{"compound": "monoclinic NiAg₄", "space_group": "C2/m", "method": "LDA", "energy of formation [eV/atom]": 0.16}
{"compound": "tetragonal Tm₄Mn₄Sn₇", "space_group": "I4/mmm", "method": "PBE", "energy of formation [eV/atom]": -0.35}
{"compound": "rhombohedral In₃GaBN₅", "space_group": "R3m", "method": "BLYP", "remark": "doubtful: it includes the strain energy of another functional's geometry", "energy of formation [eV/atom]": 0.05}
{"compound": "orthorhombic Sr₂ZrSnO₆", "space_group": "Pmna", "method": "PBE", "energy of formation [eV/atom]": -2.72}
{"compound": "hexagonal RuSi (ruthenium monosilicide)", "space_group": "P6₃/mmc", "system": "input structure: wurtzite (B4)", "experiment": "RuSi (phase not stated): formation enthalpy = -84.5 kJ/mol (298 K)", "method": "MACE-MPA-0 (machine-learned potential)", "energy of formation [eV/atom]": -0.08}
{"compound": "orthorhombic Ba₃Ti₂SnO₉", "space_group": "Amm2", "method": "LAK", "remark": "doubtful: it includes the strain energy of another functional's geometry", "energy of formation [eV/atom]": -3.12}
{"compound": "rhombohedral AgCu₃O₂", "space_group": "R3̄m", "method": "SevenNet-l3i5 (machine-learned potential)", "remark": "doubtful: it relaxed to a cell whose proportions differ from the given one's by over 8%", "energy of formation [eV/atom]": -0.37}
{"compound": "Ba2ZrHfO6", "space_group": "P4/mmm", "method": "PBEsol", "energy of formation [eV/atom]": -3.47}
{"compound": "orthorhombic YAl₂N₃", "space_group": "Cmcm", "method": "PBEsol", "remark": "doubtful: it includes the strain energy of another functional's geometry", "energy of formation [eV/atom]": -1.22}
{"compound": "orthorhombic La₃Fe₂NiZn", "space_group": "Amm2", "method": "PBE", "energy of formation [eV/atom]": -0.08}
{"compound": "Na2TaNbO6", "space_group": "Pmm2", "method": "PBE", "remark": "doubtful: it includes the strain energy of another functional's geometry", "energy of formation [eV/atom]": -2.59}
{"compound": "trigonal Hf₃Fe₆Sn₂C", "space_group": "P3̄m1", "method": "revPBE", "remark": "doubtful: it includes the strain energy of another functional's geometry", "energy of formation [eV/atom]": 0.33}
{"compound": "FeZnO2", "space_group": "P-6m2", "method": "vdW-DF-cx", "remark": "not the ground state", "energy of formation [eV/atom]": -1.29}
{"compound": "NaH2N", "space_group": "I-4", "experiment": "NaH2N (Fddd): formation enthalpy = -123.8 kJ/mol (298.15 K)", "method": "MACE-MPA-0 (machine-learned potential)", "energy of formation [eV/atom]": -0.46}
{"compound": "trigonal TiTa₂Nb₃N₆", "space_group": "P3m1", "method": "LDA", "remark": "doubtful: it includes the strain energy of another functional's geometry", "energy of formation [eV/atom]": -1.61}
{"compound": "cubic W₄AlS₈", "space_group": "F4̄3m", "method": "PET-OMat-S (machine-learned potential)", "energy of formation [eV/atom]": -0.74}
{"compound": "rhombohedral SrHfP₂", "space_group": "R3̄m", "method": "LAK", "remark": "doubtful: it includes the strain energy of another functional's geometry", "energy of formation [eV/atom]": -1.32}
{"compound": "tetragonal SrAl₂HfO₆", "space_group": "I4̄2m", "method": "AM05", "remark": "doubtful: it includes the strain energy of another functional's geometry", "energy of formation [eV/atom]": -3.06}
{"compound": "Ca2TiNbO6", "space_group": "P4/mmm", "method": "LAK", "remark": "doubtful: it includes the strain energy of another functional's geometry", "energy of formation [eV/atom]": -3.26}
{"compound": "tetragonal Sb₂AlAs₃", "space_group": "I4̄m2", "method": "PBEsol", "energy of formation [eV/atom]": 0.13}
{"compound": "trigonal In₄Te₂SeS", "space_group": "P3m1", "method": "LDA", "energy of formation [eV/atom]": -0.41}
{"compound": "hexagonal FeCo₂Ni", "space_group": "P6̄m2", "method": "SevenNet-l3i5 (machine-learned potential)", "energy of formation [eV/atom]": 0.05}
{"compound": "trigonal Ge₂SbScTe₅", "space_group": "P3m1", "method": "PBE", "remark": "doubtful: it includes the strain energy of another functional's geometry", "energy of formation [eV/atom]": -0.40}
{"compound": "trigonal GePb₂", "space_group": "P3̄m1", "method": "PBEsol", "remark": "doubtful: it includes the strain energy of another functional's geometry", "energy of formation [eV/atom]": 0.31}
{"compound": "monoclinic Ti₂VCN₂", "space_group": "C2/m", "system": "C2/m site ordering", "method": "r2SCAN", "remark": "doubtful: it includes the strain energy of another functional's geometry", "energy of formation [eV/atom]": -1.45}
{"compound": "monoclinic In₆P₄SbAs", "space_group": "Cm", "method": "PET-OMAD-S+D3(BJ) (machine-learned potential)", "energy of formation [eV/atom]": -0.11}
{"compound": "tetragonal Zr₂N₂O", "space_group": "I4/mmm", "method": "SevenNet-l3i5 (machine-learned potential)", "energy of formation [eV/atom]": -2.06}
{"compound": "monoclinic Mo₄SSeTe₆", "space_group": "Pm", "method": "WC", "remark": "doubtful: it includes the strain energy of another functional's geometry", "energy of formation [eV/atom]": -0.36}
{"compound": "V2SSe3", "space_group": "P3m1", "method": "PBE+D3(BJ)", "energy of formation [eV/atom]": -0.77}
{"compound": "Pd2Ag3Cu2Ga", "space_group": "Pmmm", "method": "PBEsol", "remark": "doubtful: it includes the strain energy of another functional's geometry", "energy of formation [eV/atom]": -0.15}
{"compound": "cubic LiCr₄Co₃O₁₂", "space_group": "Im3̄", "method": "PBE+U", "energy of formation [eV/atom]": -1.81}
{"compound": "InAlO3", "space_group": "Pm-3m", "method": "r2SCAN", "energy of formation [eV/atom]": -2.08}